Within r²SCAN, with independent particles, Sc6Ir2O (space group P21/c) is found to have an extinction coefficient k of the film at 248 nm of 2.36 and a real part of the film's complex refractive index at 248 nm of 1.76. InZnAsTe (space group Pmn21, no. 31) (temperature: 300) was studied in HSE, where its κ_L along the highest-κ_L direction (BTE, HSE06, 300 K) equals 12.69 W/mK, its HSE06-BTE average κ_lat at 300 K with no isotope scattering equals 11.52 W/mK, its relative weight of the four-phonon channel in the scattering of phonons that carry heat, from HSE06-based Boltzmann transport at 300 K equals 13.4 %, its MFP below which phonons contribute 50% of κ_lat at 300 K (HSE06, BTE) equals 204.2 nm, its κ_lat (a axis, 300 K, HSE06 BTE) equals 12.69 W/mK and its phononic thermal conductivity κ_ph parallel to the crystallographic b axis at 300 K from the BTE at the HSE06 level equals 10.40 W/mK. Within Boltzmann equation in PET-MAD, on a structure that the potential relaxed and DFT didn't, In2Se2S (space group Cc, no. 9) (temperature: 300) is found to have an isotropic average of the lattice thermal conductivity κ_l at 300 K from MLP-based BTE calculations of 2.77 W/mK, a κ_L along the highest-κ_L direction (BTE, MLIP, 300 K) of 3.32 W/mK, a lattice thermal conductivity along the least conductive direction at 300 K (BTE, machine-learned potential) of 2.18 W/mK, a max/min LTC anisotropy at 300 K (MLIP-BTE) of 1.52, an isotropic average of κ_l at 300 K in the absence of isotopic disorder (MLFF-based Boltzmann transport calculation) of 2.79 W/mK and a mean ratio of phonon linewidth to phonon frequency at 300 K from the Boltzmann equation with MLIP force constants of 1.38 %. Within r²SCAN, Al3Zn (space group Pm-3m, no. 221) is found to have a cell volume per atom of 16 Å3/atom. Within HSE, ZnCd3S4 (space group P-43m, no. 215) is found to have a κ_lat (a axis, 300 K, HSE06 BTE) of 13.22 W/mK, a phononic thermal conductivity κ_ph parallel to the crystallographic b axis at 300 K from the BTE at the HSE06 level of 13.22 W/mK, a κ_L along c at 300 K (HSE06, phonon BTE) of 13.22 W/mK, a MFP below which phonons contribute 50% of κ_lat at 300 K (HSE06, BTE) of 192.7 nm, a HSE06-BTE average κ_lat at 300 K with no isotope scattering of 13.89 W/mK and a relative weight of the four-phonon channel in the scattering of phonons that carry heat, from HSE06-based Boltzmann transport at 300 K of 24.0 %. Within r²SCAN, Li6Cd3In (space group P21/m) is found to have a cell volume per atom of 18 Å3/atom. KSbS2 (space group C2/c) was studied in the Bethe-Salpeter equation for an X-ray absorption spectrum (on r²SCAN's bands), where its S K-edge XANES first-peak cross section (BSE) equals 0.25 Mb. Within r²SCAN, Hf4ZrN5 (space group R3m) is found to have a bulk modulus B of 271 GPa. BiSb3Te3 (space group R-3m, no. 166) was studied in Boltzmann equation in r²SCAN+rVV10 (remark: without scattering by electrons; metallic, and in good metals electrons carry most of the heat; the lattice part leaves out scattering by electrons, so may be too high), where its average κ_L at 300 K (BTE, r2SCAN) equals 1.50 W/mK. Cs3ErTe3 (space group C2/m) was studied in r²SCAN+rVV10, where its ρ equals 4.36 g/cm³ and its energy relative to the most stable decomposition products equals 47 meV/atom. Within HSE, Al6Cd4O12Te (space group I-43m, no. 217) is found to have a cell volume per atom of 16 Å3/atom. Within G0W0 with spin-orbit coupling, In5Y3O12 (space group Ia-3d, no. 230) is found to have a calculated electronic band gap of 3.9 eV. Cd2K3SbO6 (space group C2/m, no. 12) (temperature: 300, bands: hse06, carriers: electrons, doping: 19) was studied in AMSET (r²SCAN's bands fitted to HSE06's, with spin-orbit coupling), where its AMSET-calculated electron mobility μ_e at 300 K equals 66 cm2/V·s, its AMSET electron mobility along the second-best axis at 300 K equals 72 cm2/V·s, its fraction of electron scattering due to polar phonons in the pure crystal at 300 K equals 98 %, its 1/τ_POP (electrons, pure crystal, 300 K) equals 75.1 per ps, its AMSET-calculated mobility at 300 K for an electron concentration of 10¹⁹ cm⁻³ equals 80 cm2/V·s and its electrical conductivity σ calculated with AMSET for 10¹⁹ cm⁻³ electron doping at 300 K equals 128 S/cm. The (0 0 1) facet of Mn2VB4 (space group Immm, no. 71) was studied in r²SCAN, where its WF equals 3.5 eV. Within r²SCAN, Zn2SiSe4 (space group I-42m, no. 121) (temperature: 600, carriers: holes, doping: 19) is found to have a ratio of the maximum p-type power factor along the best axis to the worst-axis power factor at the same carrier concentration (AMSET, 600 K) of 1.5, a peak p-type ZT at 600 K with an assumed lattice thermal conductivity of 0.62, a valence-band deformation potential of 1.0 eV and an AMSET input high-frequency relative permittivity of 6.2. CoSr4SbO8 (space group Cmmm, no. 65) was studied in r²SCAN+U+rVV10, where its ρ equals 5.61 g/cm³ and its energy relative to the most stable decomposition products equals -15 meV/atom. Within r²SCAN+rVV10, Mg2Ge3O8 (space group P4332, no. 212) is found to have a bulk modulus B of 152 GPa. Within Boltzmann equation in r²SCAN, HgBeTe2 (space group I-42d) is found to have a proportion of the phonon thermal conductivity due to interband tunnelling at 300 K in r2SCAN of 5.32 %, an anisotropy factor κ_lat(max)/κ_lat(min) at T = 300 K from the BTE with the r2SCAN meta-GGA of 1.17, a lattice thermal conductivity along the least conductive direction at 300 K (BTE, r2SCAN) of 1.47 W/mK, a mean relative phonon linewidth at 300 K (r2SCAN) of 2.5 % and an average κ_L at 300 K (BTE, r2SCAN) of 1.63 W/mK. Within HSE, In2ZnSeS3 (space group P2/m, no. 10) is found to have a calculated minimum direct energy gap of 2.18 eV. ZrYN2 (space group R-3m, no. 166) (spin-orbit: if heavy) was studied in r²SCAN, where its ω_log equals 37.5 meV, its clean-limit λ_L (r2SCAN, SOC-corrected where applicable) equals 39 nm, its coherence length ξ of the defect-free superconductor from r2SCAN, with any correction for spin-orbit interaction equals 461 nm, its relative spread of the superconducting gap over the Fermi surface (r2SCAN, with any SOC correction) equals 41 % and its λ⟨ω²⟩ (r2SCAN, with any SOC correction) equals 909 meV². Within r²SCAN, NiW3B3 (space group Cmcm, no. 63) is found to have a modulus of rigidity (G) of 215 GPa and a Young's modulus of 535 GPa. Within the Boltzmann equation for a metal (on r²SCAN's electron-phonon coupling, with PBEsol's spin-orbit correction), ZrHf (space group P-6m2, no. 187) is found to have an electronic mean free path ℓ at T = 300 K from r²SCAN, with any spin–orbit coupling correction included of 4.5 nm, a ρ_ph(300 K) from r2SCAN with any SOC correction of 39.73 μΩ·cm, a line resistivity at 8 nm linewidth and 300 K (square cross-section, r2SCAN with any spin-orbit coupling correction) of 54.6 μΩ·cm, a Drude transport lifetime τ_tr at T = 300 K of 8.4 fs, a maximum-to-minimum directional resistivity ratio from r2SCAN with any spin-orbit coupling correction of 1.18 and a ρ_ph(300 K) along the best-conducting direction (r2SCAN, SOC-corrected where applicable) of 37.71 μΩ·cm. Within r²SCAN, GaIn2P3 (space group I-4m2, no. 119) is found to have a modulus of rigidity (G) of 40 GPa and a Young's modulus of 101 GPa. AuCuS (space group Cmcm, no. 63) was studied in r²SCAN, where its phononic thermal conductivity κ_ph parallel to the crystallographic a axis at 300 K from the BTE at the r2SCAN level equals 4.25 W/mK, its BTE-calculated b-direction phonon thermal conductivity κ_ph at 300 K in r2SCAN equals 1.64 W/mK, its phonon thermal conductivity along the c axis at 300 K from r2SCAN Boltzmann transport calculations equals 3.09 W/mK, its phonon mean-free-path at a normalised accumulated thermal conductivity of 0.5 at 300 K (Peierls–Boltzmann equation, r²SCAN) equals 20.0 nm, its direction-averaged phonon thermal conductivity of the isotopically pure crystal at 300 K from the Boltzmann transport equation with r2SCAN equals 3.00 W/mK and its 4-phonon to total scattering rate ratio for heat-carrying modes (phonon BTE, r2SCAN, 300 K) equals 20.9 %.